DFT results

Si in place of Hf at the 180° domain wall on (010) in polar orthorhombic (Pca21) Hf0.5Zr0.5O2, with the tetragonal pattern kept and the polar layers in register, cations ordered in planes that alternate along c, charge 0, defect at (0, 0, 0) of the non-polar parent's cell, one defect per 53 Å² of wall, wall moving with oxygen staying in its cation tetrahedron by r2SCAN+rVV10 (remark: not checked against measurements) => intrinsic domain-wall motion barrier (no defect) for the same wall area 0.141 eV
Zr-on-Nb substitutional defect at the 180° ferroelectric domain wall parallel to (11-20) in R3c LiNbO3, the Y wall, charge -1, defect at (0.5, 0.5, 0.5) of the non-polar parent's rhombohedral cell, one defect per 82 Å² of wall by r2SCAN on r2SCAN+rVV10 geometries (remark: not checked against measurements) => intrinsic domain-wall motion barrier (no defect) for the same wall area 0.214 eV